According to DFT-r2SCAN, Nb3W4Cr in P4/mmm has a field gradient Vzz (Cr) of -3.09 ×10²¹ V/m², a field gradient's asymmetry (Cr) of 0.00, a quadrupole coupling size (Cr) of 11.2 MHz and a highest NQR line (Cr) of 5.60 MHz.
At the r²SCAN+rVV10 level, B2TeO5 in C2/c, monoclinic shows a field gradient Vzz (Te) of -43.3 ×10²¹ V/m² and a field gradient's asymmetry (Te) of 0.20.
At the DFT-r2SCAN level, Rb2Mg2TeO6 in C2/m, monoclinic shows a field gradient Vzz (Rb) of -13.5 ×10²¹ V/m², a field gradient's asymmetry (Rb) of 0.16, a quadrupole coupling size (Rb) of 43.7 MHz, a highest NQR line (Rb) of 21.9 MHz, a field gradient Vzz (Mg) of 1.22 ×10²¹ V/m² and a field gradient's asymmetry (Mg) of 0.31.
At the DFT-r2SCAN level, CaYIrO6 in P-31c, trigonal shows a field gradient Vzz (O) of 6.15 ×10²¹ V/m², a field gradient's asymmetry (O) of 0.42, a quadrupole coupling size (O) of 3.81 MHz and a highest NQR line (O) of 1.11 MHz.
According to DFT-r2SCAN, YScHf2N4 in Imma has a field gradient Vzz (Y) of 2.14 ×10²¹ V/m², a field gradient's asymmetry (Y) of 0.30, a field gradient Vzz (Sc) of 0.43 ×10²¹ V/m², a field gradient's asymmetry (Sc) of 0.70, a quadrupole coupling size (Sc) of 2.28 MHz and a highest NQR line (Sc) of 0.464 MHz.
At the DFT-r2SCAN level, ZrTaGa in Fmmm, orthorhombic shows a field gradient Vzz (Zr) of 9.40 ×10²¹ V/m², a field gradient's asymmetry (Zr) of 0.34, a quadrupole coupling size (Zr) of 40.0 MHz, a highest NQR line (Zr) of 11.7 MHz, a field gradient Vzz (Ta) of -4.85 ×10²¹ V/m² and a field gradient's asymmetry (Ta) of 0.20.
According to r²SCAN+rVV10, Nb2MoSe4S2 in R3m, rhombohedral has a field gradient Vzz (Mo) of -9.24 ×10²¹ V/m², a field gradient's asymmetry (Mo) of 0.01, a quadrupole coupling size (Mo) of 4.92 MHz and a highest NQR line (Mo) of 1.47 MHz.
At the DFT-r2SCAN level, MgTi2MnIr2Ga2 in P-4m2, tetragonal shows a field gradient Vzz (Mg) of -0.46 ×10²¹ V/m², a field gradient's asymmetry (Mg) of 0.00, a quadrupole coupling size (Mg) of 2.19 MHz, a highest NQR line (Mg) of 0.658 MHz, a field gradient Vzz (Ti) of 0.73 ×10²¹ V/m² and a field gradient's asymmetry (Ti) of 0.56.
At the DFT-r2SCAN level, HfIrAl5 in P4/mmm, tetragonal shows a field gradient Vzz (Hf) of -5.44 ×10²¹ V/m², a field gradient's asymmetry (Hf) of 0.00, a quadrupole coupling size (Hf) of 443 MHz and a highest NQR line (Hf) of 95.0 MHz.
At the DFT-r2SCAN level, LaMg3Rh8 in R3m, rhombohedral shows a field gradient Vzz (La) of -0.19 ×10²¹ V/m², a field gradient's asymmetry (La) of 0.00, a quadrupole coupling size (La) of 0.930 MHz and a highest NQR line (La) of 0.199 MHz.
According to r²SCAN+rVV10, ordered Rb1.5K0.5AuSb in Pm, monoclinic has a field gradient Vzz (K) of -0.28 ×10²¹ V/m², a field gradient's asymmetry (K) of 0.30, a quadrupole coupling size (K) of 0.414 MHz and a highest NQR line (K) of 0.210 MHz.
At the DFT-r2SCAN level, Ba6YCu3O11 in Cm, monoclinic shows a field gradient Vzz (Y) of -18.4 ×10²¹ V/m² and a field gradient's asymmetry (Y) of 0.26.